{"compound": "Pt3PdGeSi3", "space_group": "Pm", "system": "at 5 GPa", "method": "revPBE", "density of states within about 0.2 eV of the Fermi level [states/eV per atom]": 0.242}
{"compound": "orthorhombic PZT 50/50", "space_group": "Amm2", "system": "-2% axial strain in the [010] direction", "method": "GGA-PBE", "energy relative to the unstrained cell [meV/atom]": 1.355, "uniaxial stress, positive in tension [GPa]": -1.655}
{"compound": "tetragonal Al5CuMoW", "space_group": "P4/mmm", "system": "biaxially strained by +3% in the (110) plane", "method": "GGA-PBE", "remark": "doubtful", "density of states within about 0.2 eV of the Fermi level [states/eV per atom]": 0.140}
{"compound": "trigonal titanium disulfide", "space_group": "P-3m1", "method": "PBE+D3(BJ)", "remark": "without LO-TO splitting", "highest zone-center phonon [cm⁻¹]": 384}